Calculated properties

orthorhombic Ba₃N₄Np (space group Pmn2₁) by r2SCAN → 5p-projected electron count per Ba site in the occupied bands 5.9, VBM-referenced center of mass of the occupied Ba 5p partial DOS -12.98 eV, 6d-projected electron count per Np site in the occupied bands 2.2, VBM-referenced center of mass of the occupied Np 6d partial DOS -2.85 eV, 5f-projected electron count per Np site in the occupied bands 3.9, VBM-referenced center of mass of the occupied Np 5f partial DOS -1.52 eV
cubic double perovskite O₆Pb₂ScTa by r2SCAN → 5d-projected electron count per Ta site in the occupied bands 2.3, VBM-referenced center of mass of the occupied Ta 5d partial DOS -3.71 eV, 2p-projected electron count per O site in the occupied bands 4.9, VBM-referenced center of mass of the occupied O 2p partial DOS -2.10 eV